DFT results

CaCd3 (space group Pm-3m, No. 221) / DFT (PBEsol) (remark: doubtful) / mean Fermi speed 8.038 10⁵ m/s